Computed values

With DFT (LDA), we obtain for In6PNAs2Sb2 (space group Cm, #8) (remark: doubtful: it includes the strain energy of another functional's geometry) a formation energy from the elements of -0.04 eV atom⁻¹. Calculations on AlIn2GaSe4 (space group I222) with PET-OMat-S (machine-learned potential) yield a formation energy from the elements of -0.35 eV atom⁻¹.